DFT results

At the PET-OMAD-S (machine-learned potential) level, Sc₄InAl₂N₇ in R3m, no. 160 shows an isotropic shear modulus μ (Hill approximation) of 130.4 GPa, a polycrystalline Young's modulus (Hill) of 324.8 GPa, a C11 of 409.8 GPa, a C12 of 124.5 GPa, a C13 of 101.5 GPa and a C33 of 436.6 GPa. According to MACE-MPA-0 (machine-learned potential), CdInAlO4 in R3m has an isotropic shear modulus μ (Hill approximation) of 42.10 GPa, a polycrystalline Young's modulus (Hill) of 115.1 GPa, a C11 of 198.5 GPa, a C12 of 103.5 GPa, a C13 of 107.9 GPa and a C33 of 273.1 GPa. According to MACE-MPA-0 (machine-learned potential), scandium tantalate in I4₁md, no. 109 has an isotropic shear modulus μ (Hill approximation) of 87.17 GPa, a polycrystalline Young's modulus (Hill) of 227.1 GPa, a C11 of 391.3 GPa, a C12 of 25.07 GPa, a C13 of 125.6 GPa and a C33 of 410.9 GPa. According to EAM (force field), Co3Al2Fe in P-3m1 has an isotropic shear modulus μ (Hill approximation) of 58.12 GPa, a polycrystalline Young's modulus (Hill) of 155.7 GPa, a highest Γ-point phonon frequency of the simulation cell of 351.7 cm-1 and an excess enthalpy over a mechanical mixture of Pm-3m CoFe and Pm-3m CoAl of -78.84 meV per atom. According to PET-OMAD-S (machine-learned potential), In4GaSb2P3 in Cm has an isotropic shear modulus μ (Hill approximation) of 25.28 GPa, a polycrystalline Young's modulus (Hill) of 65.65 GPa, a highest Γ-point phonon frequency of the simulation cell of 329.2 cm-1 and an excess enthalpy over a mechanical mixture of Imm2 In₄GaP₅ and Imm2 In₄GaSb₅ of 38.46 meV per atom. According to PET-OMAD-S (machine-learned potential), NaYZnN₂ in I4mm, no. 107 has an isotropic shear modulus μ (Hill approximation) of 41.91 GPa, a polycrystalline Young's modulus (Hill) of 108.6 GPa, a C11 of 147.2 GPa, a C12 of 42.87 GPa, a C13 of 44.05 GPa and a C33 of 271.1 GPa. According to PET-OMat-S (machine-learned potential), ZrMoN₂ in P-6m2, no. 187 has an isotropic shear modulus μ (Hill approximation) of 161.6 GPa, a polycrystalline Young's modulus (Hill) of 405.6 GPa, a C11 of 499.3 GPa, a C12 of 162.0 GPa, a C13 of 169.2 GPa and a C33 of 483.0 GPa. At the MACE-MPA-0 (machine-learned potential) level, Ta₄SiC₃ in Pm-3m, no. 221 shows an isotropic shear modulus μ (Hill approximation) of 188.9 GPa, a polycrystalline Young's modulus (Hill) of 470.9 GPa, a highest Γ-point phonon frequency of the simulation cell of 572.3 cm-1, a ν (Hill average) of 0.247, a vL (polycrystal) of 6.519 km/s and a polycrystalline transverse sound velocity of 3.780 km/s. According to PET-OMat-S (machine-learned potential), ordered AlP₀.₂Sb₀.₈ in Imm2, no. 44 has an isotropic shear modulus μ (Hill approximation) of 30.78 GPa, a polycrystalline Young's modulus (Hill) of 77.39 GPa, a highest Γ-point phonon frequency of the simulation cell of 395.0 cm-1, a ν (Hill average) of 0.257, a calculated Vickers hardness (empirical relation) of 4.648 GPa and a vL (polycrystal) of 4.936 km/s. At the PET-OMat-S (machine-learned potential) level, Ti2TaNbSi8 in C222 shows an isotropic shear modulus μ (Hill approximation) of 116.5 GPa, a polycrystalline Young's modulus (Hill) of 280.8 GPa, a highest Γ-point phonon frequency of the simulation cell of 416.8 cm-1 and an excess enthalpy over a mechanical mixture of F222 TiNbSi₄ and F222 TiTaSi₄ of -0.273 meV per atom. As measured, Si3N4 (phase not stated) has a Poisson's ratio of 0.27 (engineering ceramic). As measured, Si3N4 (β, P63/m) has a shear modulus of 122 GPa and a Young's modulus of 317 GPa (ceramic, isotropic polycrystal). According to r²SCAN, willemite-II Si3N4 in I-43d has an isotropic shear modulus μ (Hill approximation) of 164.7 GPa, a polycrystalline Young's modulus (Hill) of 411.7 GPa, a C11 of 406.9 GPa, a C12 of 208.0 GPa, a C44 of 230.9 GPa and a ν (Hill average) of 0.250. According to PET-MAD-S 1.6 (machine-learned potential), Ta2Nb4N3 in C2/m has an isotropic shear modulus μ (Hill approximation) of 94.13 GPa, a polycrystalline Young's modulus (Hill) of 247.7 GPa, a highest Γ-point phonon frequency of the simulation cell of 588.6 cm-1 and an excess enthalpy over a mechanical mixture of P-31m Nb₂N and P-31m Ta₂N of -10.07 meV per atom. According to PET-MAD-S 1.6 (machine-learned potential), Nb₅VSn₂ in P-4m2, no. 115 has an isotropic shear modulus μ (Hill approximation) of 52.76 GPa, a polycrystalline Young's modulus (Hill) of 140.4 GPa, a highest Γ-point phonon frequency of the simulation cell of 220.4 cm-1, an excess enthalpy over a mechanical mixture of Pm-3n V₃Sn and Pm-3n Nb₃Sn of 23.81 meV per atom, a ν (Hill average) of 0.331 and a vL (polycrystal) of 4.918 km/s. According to MACE-MPA-0 (machine-learned potential), ScVGe₂Si₂ in Amm2, no. 38 has an isotropic shear modulus μ (Hill approximation) of 72.54 GPa and a polycrystalline Young's modulus (Hill) of 175.4 GPa. At the PET-OMAD-S (machine-learned potential) level, ZnInGaTe₄ in I-4, no. 82 shows an isotropic shear modulus μ (Hill approximation) of 19.36 GPa, a polycrystalline Young's modulus (Hill) of 49.15 GPa, a C11 of 54.35 GPa, a C12 of 31.50 GPa, a C13 of 25.48 GPa and a C33 of 48.24 GPa. At the GFN1-xTB (tight binding) level, Al₅InP₄As₂ in Cm, no. 8 shows an isotropic shear modulus μ (Hill approximation) of 29.71 GPa, a polycrystalline Young's modulus (Hill) of 77.42 GPa, a highest Γ-point phonon frequency of the simulation cell of 408.6 cm-1, an excess enthalpy over a mechanical mixture of Cm In₃P₂As and Cm Al₃P₂As of -107.2 meV per atom, a ν (Hill average) of 0.303 and a calculated Vickers hardness (empirical relation) of 4.487 GPa. At the SevenNet-l3i5 (machine-learned potential) level, IrCo₂Ag in Pmmm, no. 47 shows an isotropic shear modulus μ (Hill approximation) of 73.90 GPa, a polycrystalline Young's modulus (Hill) of 192.7 GPa, a ν (Hill average) of 0.304, a vL (polycrystal) of 4.559 km/s, a polycrystalline transverse sound velocity of 2.419 km/s and a Debye temperature from elastic constants of 336.0 K. Measurements on MnFeCoNi (Fm-3m) find a shear modulus of 77 GPa (polycrystal) and a Poisson's ratio of 0.22 (polycrystal). At the MEAM (force field) level, MnFeCoNi in Pmm2 shows an isotropic shear modulus μ (Hill approximation) of 68.89 GPa, a polycrystalline Young's modulus (Hill) of 184.1 GPa, a ν (Hill average) of 0.336, a vL (polycrystal) of 5.812 km/s, a polycrystalline transverse sound velocity of 2.890 km/s and a Debye temperature from elastic constants of 427.8 K. According to PBEsol, ordered HgTe₀.₇₅Se₀.₂₅ in P-43m, no. 215 (remark: doubtful) has an isotropic shear modulus μ (Hill approximation) of 11.26 GPa, a polycrystalline Young's modulus (Hill) of 31.13 GPa, a ν (Hill average) of 0.382, a vL (polycrystal) of 2.732 km/s, a polycrystalline transverse sound velocity of 1.193 km/s and a Debye temperature from elastic constants of 124.8 K. According to PET-OMat-S (machine-learned potential), Ta₂NbN₃ in P-62c, no. 190 has an isotropic shear modulus μ (Hill approximation) of 175.1 GPa, a polycrystalline Young's modulus (Hill) of 440.3 GPa, a C11 of 507.1 GPa, a C12 of 217.1 GPa, a C13 of 163.9 GPa and a C33 of 623.0 GPa. At the PET-OMAD-S+D3(BJ) (machine-learned potential) level, YLuCl₆ in C2, no. 5 shows an isotropic shear modulus μ (Hill approximation) of 7.26 GPa, a polycrystalline Young's modulus (Hill) of 18.00 GPa and a highest Γ-point phonon frequency of the simulation cell of 261.9 cm-1. According to r²SCAN, Cd2SnO4 in Pbam has an isotropic shear modulus μ (Hill approximation) of 52.74 GPa and a polycrystalline Young's modulus (Hill) of 142.2 GPa. According to SevenNet-l3i5 (machine-learned potential), Eu₄ClF₇ in P-43m, no. 215 has an isotropic shear modulus μ (Hill approximation) of 7.14 GPa, a polycrystalline Young's modulus (Hill) of 20.59 GPa, a highest Γ-point phonon frequency of the simulation cell of 291.2 cm-1 and an excess enthalpy over a mechanical mixture of Fm-3m EuF₂ and Fm-3m EuCl₂ of 59.66 meV per atom. According to EAM (force field), Fe₈CoNi₇ in P2/m, no. 10 has an isotropic shear modulus μ (Hill approximation) of 51.41 GPa and a polycrystalline Young's modulus (Hill) of 137.3 GPa.